Computed values

rhombohedral SrEuTe2 [R-3m, rhombohedral] by r²SCAN+rVV10 -> avg. Bader vol. (Sr) 20.5 Å3, avg. Bader vol. (Eu) 22.2 Å3, avg. Bader vol. (Te) 50.4 Å3
tetragonal La8Rh5Au [I-4, tetragonal] by r2SCAN meta-GGA -> avg. Bader vol. (La) 23.7 Å3, avg. Bader vol. (Rh) 30.1 Å3, avg. Bader vol. (Au) 32.4 Å3
hexagonal Mg3Rh2ZnIn3 [P-62m, hexagonal] by r2SCAN meta-GGA -> avg. Bader vol. (Mg) 6.2 Å3, avg. Bader vol. (Rh) 27.6 Å3, avg. Bader vol. (Zn) 19.6 Å3, avg. Bader vol. (In) 23.8 Å3
monoclinic Tl3BiBr6 [P21/c, monoclinic] by r²SCAN+rVV10 -> avg. Bader vol. (Tl) 31.8 Å3, avg. Bader vol. (Bi) 21.8 Å3, avg. Bader vol. (Br) 38.4 Å3
orthorhombic Er3Cu4Ge4 [Immm, orthorhombic] by r2SCAN meta-GGA -> avg. Bader vol. (Er) 15.5 Å3, avg. Bader vol. (Cu) 14.3 Å3, avg. Bader vol. (Ge) 20.9 Å3
monoclinic CdBi2 [C2/m, monoclinic] by r²SCAN+rVV10 -> avg. Bader vol. (Cd) 23.8 Å3, avg. Bader vol. (Bi) 32.8 Å3
rhombohedral Li3Pa3ZrSe8 [R-3m, rhombohedral] by r2SCAN meta-GGA -> avg. Bader vol. (Li) 4.0 Å3, avg. Bader vol. (Pa) 22.0 Å3, avg. Bader vol. (Zr) 14.7 Å3, avg. Bader vol. (Se) 34.5 Å3
rhombohedral Sr3Ga2(SeO3)6 [R-3c, rhombohedral] by r2SCAN meta-GGA -> avg. Bader vol. (Sr) 17.0 Å3, avg. Bader vol. (Ga) 7.0 Å3, avg. Bader vol. (Se) 16.2 Å3, avg. Bader vol. (O) 14.9 Å3